Calculated properties

C4 Ta1 Ti1 V2 (space group C2/m, No. 12) / GGA-PBEsol / calculated band-gap energy 0.00 eV